formula, symmetry, functional, remark, top optical phonon [cm-1]
Zr2Ti2Pt3Si5, "C2, no. 5", PET-OMat-S (machine-learned potential), without LO-TO splitting, 416